Computed values

r2SCAN ΔSCF on r2SCAN+rVV10 geometries predicts that a Ru atom (in C5H5Ru; bonded to 5 C, and to 3 Rh of the surface) of the adsorbed product of the step RuCp2 → Ru(C5H5)* + C5H5* on bare Rh(111) (coverage 1.01 per nm²) (remark: its lab check passed, but had no case like this; its calibration, in a metal, may not carry over; the product may have lower forms; less sure for a transition metal in a compound) has a BE(Ru 3d5/2) relative to the Fermi edge with single-line experimental calibration of 279.67 eV.